| Compound | Space group | System | Method | Remark | Result |
|---|---|---|---|---|---|
| wurtzite GaN doped with 25% Gd on the cation sites | - | zero stress, one Ga36Gd12N48 special quasirandom structure (SQS) | DFT-PBEsol | not checked against measurements | longitudinal acoustic velocity along c (open circuit) 6.13 km s⁻¹ |
| anatase TiO2 with 2 La for Ti and 2 Cl for O in 8 formula units | - | lowest arrangement found, stress-free, space group P-1, the ideal anatase cell's axes a ≤ b | DFT-PBEsol | the same calculation in r2SCAN+rVV10 missed its lab check; the anatase cell is probably only metastable; the anatase cell is partly reconstructed | soft-mode frequency along the a axis 220 cm^-1; frequency of the b-polarised soft phonon 114 cm^-1; soft phonon frequency for polarization along c 98 cm^-1; soft-mode fraction of the ionic dielectric tensor component ε_ion,aa 0.29; b-axis soft-mode contribution normalized to the b-axis ionic dielectric constant 0.11; soft-mode fraction of the ionic dielectric constant along c 0.13 |
| Nb | Im-3m, cubic | substitutional Ge dopant (Ge_Nb) | PBEsol + defect scattering theory | - | Δρ0/c in the dilute limit 4.91 μΩ cm per at.% |
| splitting of adsorbed SiH3N(C(CH3)(NCH3))(CH3) into surface-bound SiH3 and N,N'-dimethylacetamidinate fragments on the NiSi(111) face terminated by both nickel and silicon | - | Me-amd: N,N'-dimethylacetamidinate | harmonic transition-state theory on RPBE//rev-vdW-DF2 | it probably has a faster way to split | log10 k_fwd (s⁻¹) at 200 °C 6.4; log10 k_fwd (s⁻¹) at 300 °C 7.7; log10 k_fwd (s⁻¹) at 400 °C 8.5; log10 of the backward rate constant in site⁻¹ s⁻¹ at 300 °C and unit coverages -3.0; log10 of the reactive sticking probability at 300 °C -10.4 |
| diamond cubic Si | Fd-3m | Pt on Si's site next to interstitial H, charge +1, Cs symmetry, local vibrational mode: the 2nd highest of 2, mainly a stretch of Si-H | RPBE at r2SCAN's lattice | the structure may be metastable in r2SCAN; may depend on the cell's size and k-points | vibrational frequency in the harmonic approximation 864 cm^-1 |
| reaction of adsorbed cyclo[C(CHC)CHCCHCHCH] with adsorbed O to adsorbed cyclo[C(CHC)CCCHCHCH] and OH on Ru(10-11) | - | - | optB88-vdW//rev-vdW-DF2 | the same calculation in rev-vdW-DF2 missed its lab check; the barrier may be too low, as DFT didn't follow the whole path | activation energy Ea (reference: reactants adsorbed separately) 1.68 eV |
| complex between the products RuF4 and HF of the gas-phase RuF5 + H abstraction reaction | - | quintet | ωB97X-D3(BJ) | - | relative entropy at 298 K and 1 bar (vs. separated reactants) -68.2 J/(mol K); net charge of the first reactant fragment from Hirshfeld population analysis -0.25 e; excess of spin-up over spin-down electrons on the first reactant's atoms 4.00 |
| double-layer HfS2 with a 180° interlayer rotation and atomic planes stacked AbC CbA from bottom to top | - | anion positions in capital letters, lowest atomic plane first | rev-vdW-DF2 | not checked against measurements; sensitive to the choice of valence shells | stacking energy ΔE_stack relative to the AbC AcB registry 59.33 meV per unit cell; interlayer distance between facing atomic planes 3.492 angstrom |
| amorphous SiO2 surface with an OH density of 4.1 nm⁻² | - | reaction O-H* + SiH2(NEt2)2 → O-SiH(NEt2)2* + H2 (SiH2(NEt2)2 = bis(diethylamino)silane), simulation cell cross-section 1.45 nm² | rev-vdW-DF2//r2SCAN+rVV10 | r2SCAN+rVV10 missed its lab check on barriers; one patch of a glass that a learned potential made; the adsorbed and transition states count from slightly different forms of the surface; the slab has a lower form | activation barrier from the adsorbed state 1.36 eV |
| a-InGaZnO (In:Ga:Zn = 3:1:1) | - | O atom (bonded to 4 In at 2.11 to 2.18 Å), pristine structure from quench run 4 | r2SCAN with semicore states | such values missed their lab check; a learned potential made the glass | ¹⁷O NMR quadrupolar coupling parameter C_Q -2.28 MHz |
| process e⁻ + SiF3(NiPr2) → SiF3⁻ + NiPr2 (DEA, gas phase) | - | - | B2GP-PLYP-D3(BJ)//ωB97X-D3(BJ) | not checked against measurements | 0 K thermochemical limit for the reaction 2.18 eV |
| pristine surface of amorphous InGaZnO4 | - | O atom (in C6H15O3Si; bonded to C and Si; one of 2 alike) of reacted Si(OEt)4 (split into C6H15O3Si (on O and Zn) and C2H5O (on Zn)), at a coverage of 0.86/nm² | r2SCAN ΔSCF on r2SCAN+rVV10 geometries | not checked against measurements; one small patch, and a learned potential made the glass; other products may be lower | ΔBE(O 1s) vs. O bonded to C and Si in TEOS(g) 0.77 eV; initial-state part of the O 1s shift (relative to O bonded to C and Si in gaseous Si(OEt)4) 1.72 eV; final-state (screening) part of the O 1s shift (relative to O bonded to C and Si in gaseous Si(OEt)4) -0.95 eV |
| organosilicate glass (SiCOH) with two methyl groups to three Si (modelled as Si27C18O45H54) | - | one HF molecule, at one cell's lowest site, centred 2.37 Å from the nearest atom of the undisturbed glass, closest contact H to O 1.61 Å | r2SCAN+rVV10 | not checked against measurements; the glass is a bond-switching model | solution energy E_sol (gas-phase reference, negative = bound) -0.56 eV; ΔZPE of dissolution 0.07 eV |
| H interstitial close to the Si(001)/Si4O5N2 interface | - | 2.4 Å into the Si from interface 1, bonded to 2 Si at charge +1, bonded to 1 Si at charge -1, Fermi level at the VBM of Si, against H2 molecules | hybrid DFT (HSE06) | one site in one model; its depth differs with its charge; not checked against measurements | E_form(q = +1) 0.63 eV; E_form(q = -1) 2.35 eV |
| GeH2(SiH3)-H + HF2⁻ (aqueous Ge-H cleavage, SiGe cluster model) | - | direct mechanism with no adduct intermediate, 3 additional explicit waters, etchant concentration 1 mol/L | ωB97M-V/C-PCM//B3LYP-D4 | this method missed its lab check | ΔG(separated reactants → reactant complex) at 25 °C 38.9 kJ/mol; transition-state Gibbs energy with respect to the separated reactants at 25 °C (Ge-F bond forming, Ge-H bond breaking, hydrogen transfer) 133.1 kJ/mol; ΔG(separated reactants → product complex) at 25 °C 17.5 kJ/mol |
| polar tetragonal (P4mm) BaTiO3(001) slab between the (001) faces of two short-circuited rhodium electrodes | - | 17 cation planes thick, ending in BaO, fcc Rh strained to fit the film, abrupt single-domain model, planes counted from the interface that the polarization points away from | r2SCAN+rVV10 | not checked against measurements | cation–anion polar displacement along the film normal in cation plane 1 0.38 angstrom; cation–anion polar displacement along the film normal in cation plane 2 0.13 angstrom; cation–anion polar displacement along the film normal in cation plane 3 0.16 angstrom; cation–anion polar displacement along the film normal in cation plane 4 0.15 angstrom; cation–anion polar displacement along the film normal in cation plane 5 0.15 angstrom; cation–anion polar displacement along the film normal in cation plane 6 0.15 angstrom |